Calculated properties

A surface O atom (bonded to 2 Zr, and to Hf of the adsorbate; 0.7 Å below the adsorbate-free surface's top heavy atom) beside the adsorbed product of the step O-Hf(C5H5)(NMe2)2* + H2O → O-Hf(C5H5)(NMe2)(OH)* + HNMe2 (earlier: HfCp(NMe2)3 binds at O-H and loses NMe2 as HNMe2) on surface-hydroxylated m-ZrO2(001) (7.5 OH_br/nm²) (coverage 0.93 per nm²) was studied in r2SCAN+rVV10 (remark: the product may have lower forms), where its smallest bond length d(O–Zr) equals 2.06 Å, its d_max(O–Zr) equals 2.19 Å and its bond length between surface O and adsorbate Hf equals 2.11 Å.